Simulation summary

Calculations on rhombohedral Ag3Cu2Sr (R3m) with MACE-MPA-0 (machine-learned potential) (remark: doubtful: the cell and its end members may not have kept one structure) yield an energy relative to the composition-weighted average of SrAg5 and SrCu5 in their F-43m forms of 94.37 meV/atom.